{"formula": "Ga4Ba3O9", "sg": "P-1, #2", "case": "CB electrons", "xc": "HSE06 with spin–orbit coupling", "300 K Seebeck coefficient when doped to 1e+18 carriers per cubic centimeter [μV K⁻¹]": -371, "300 K Seebeck coefficient when doped to 1e+19 carriers per cubic centimeter [μV K⁻¹]": -184, "300 K Seebeck coefficient when doped to 1e+20 carriers per cubic centimeter [μV K⁻¹]": -54}
{"formula": "Cd3Te2Se", "sg": "Cc, #9", "case": "CB electrons", "xc": "r2SCAN with spin–orbit coupling", "600 K Seebeck coefficient when doped to 1e+18 carriers per cubic centimeter [μV K⁻¹]": -284, "600 K Seebeck coefficient when doped to 1e+19 carriers per cubic centimeter [μV K⁻¹]": -119}
{"formula": "NiCu", "sg": "P4/nmm", "xc": "GGA-PBEsol", "electrical resistivity along the a axis at 300 K [uOhm cm]": 2.9, "ρ (I ∥ c) at 300 K [uOhm cm]": 3.2}
{"formula": "rock-salt calcium polonide", "xc": "r2SCAN and r2SCAN+rVV10", "frequency of the highest polar LO mode [cm^-1]": 199}
{"formula": "AlPt2Zr2Sb", "sg": "I-42d, #122", "xc": "r²SCAN", "remark": "signs depend on the cell's orientation", "lattice contribution to the linear electro-optic coefficient r41 [pm/V]": 0.42, "lattice contribution to the linear electro-optic coefficient r63 [pm/V]": 0.50}
{"formula": "antifluorite rubidium sulphide", "case": "hole transport", "xc": "r2SCAN with spin–orbit coupling", "900 K Seebeck coefficient when doped to 1e+18 carriers per cubic centimeter [μV K⁻¹]": 895, "900 K Seebeck coefficient when doped to 1e+19 carriers per cubic centimeter [μV K⁻¹]": 696, "900 K Seebeck coefficient when doped to 1e+20 carriers per cubic centimeter [μV K⁻¹]": 498, "900 K Seebeck coefficient when doped to 1e+21 carriers per cubic centimeter [μV K⁻¹]": 299}
{"formula": "HgMgTe2", "sg": "R3m, #160", "xc": "r2SCAN with spin–orbit coupling", "remark": "The undoped crystal's own electrons and holes change the coefficient by 10 μV/K or more up to 10¹⁸ per cm³ at 600 K and up to 10¹⁹ at 900 K, and the second set's often at heavier doping and lower temperature too. Those values, of which some even have their sign reversed, hang on the gap, and on giving electrons and holes the same relaxation time. r2SCAN usually makes a gap too narrow. HSE06 gives these bands a gap of 0.74 eV", "carrier concentration n = p in the undoped material at 300 K [cm^-3]": 5.9e+14, "carrier concentration n = p in the undoped material at 600 K [cm^-3]": 1.2e+17, "carrier concentration n = p in the undoped material at 900 K [cm^-3]": 1e+18}
{"formula": "In3AgP2Se2", "sg": "P-4m2, #115", "xc": "r2SCAN with spin–orbit coupling", "remark": "The undoped crystal's own electrons and holes change the coefficient by 10 μV/K or more up to 10¹⁸ per cm³ at 600 K and up to 10¹⁹ at 900 K, and the second set's often at heavier doping and lower temperature too. Those values, of which some even have their sign reversed, hang on the gap, and on giving electrons and holes the same relaxation time. r2SCAN usually makes a gap too narrow. HSE06 gives these bands a gap of 0.92 eV", "σa/τ (undoped, 300 K) [×10¹⁸ per Ω m s]": 0.00030, "σa/τ (undoped, 600 K) [×10¹⁸ per Ω m s]": 0.071, "σa/τ (undoped, 900 K) [×10¹⁸ per Ω m s]": 0.53, "σc/τ (undoped, 300 K) [×10¹⁸ per Ω m s]": 0.00023, "σc/τ (undoped, 600 K) [×10¹⁸ per Ω m s]": 0.055, "σc/τ (undoped, 900 K) [×10¹⁸ per Ω m s]": 0.41}